First-principles data

CuAl2-type CrSb2, no spin; revTPSS (remark: doubtful: it includes the strain energy of another functional's geometry); E − E(FM start) 226.3 meV per Cr atom
AgCrS2 [R3m], no spin; PBE (remark: doubtful: it includes the strain energy of another functional's geometry); E − E(FM start) 1092 meV per Cr atom
CrTaN2 [P4/mmm], spins alternating (100) planes; WC (remark: doubtful: it includes the strain energy of another functional's geometry); E − E(FM start) 99.08 meV per Cr atom